DFT results

orthorhombic ordered Sn0.5Ge0.5O2 in Cmmm, no. 65
functional: GGA-PBEsol
volume per atom: 10.8 Å³ per atom

orthorhombic ordered In0.75Ga0.25P in Amm2, no. 38
functional: GGA-PBE
volume per atom: 25.2 Å³ per atom